Simulation summary

When a trigonal SrSb2O6(10-11)/rhombohedral MgB9N(10-11) heterostructure is calculated with r2SCAN+rVV10 with HSE06 band edges, the valence offset (film less substrate) is -3.00 eV and the conduction offset (film less substrate) is -0.502 eV.
When hexagonal BN(0001) covered by β-DyH2(111) is calculated with r2SCAN+rVV10 (remark: this method failed a lab check: work of separation), the work of separation is 0.329 J/m².
When cubic SrZrO3(100) covered by orthorhombic perovskite KNbO3(100) is calculated with r2SCAN+rVV10, the work of separation is 1.02 J/m², the shortest distance across is 2.18 Å and the interface dipole is -1.45 eV.
When an orthorhombic SrHfO3(010)/orthorhombic LaOS(201) heterostructure is calculated with r2SCAN+rVV10 with HSE06 band edges, the valence offset (film less substrate) is -2.70 eV and the conduction offset (film less substrate) is 0.524 eV.
When Sc(0001) on SrF2(111) (fluorite structure) is calculated with r2SCAN+rVV10, the spacing is 2.04 Å.
When P4mm BaTiO3(110) on F-43m ZnSe(110) is calculated with r2SCAN+rVV10, the work of separation is 1.05 J/m², the shortest distance across is 2.01 Å and the interface dipole is -1.88 eV.
We ran DFT (r2SCAN) on the (141) facet of Ti3P (space group I-4, tetragonal) and found that its surface energy is 2.18 J/m².
We ran r2SCAN+rVV10 on cuprite Cu2O(110) covered by B1 MgO(100) and found that its work of separation is 1.12 J/m², its shortest distance across is 2.10 Å and its interface dipole is -0.806 eV.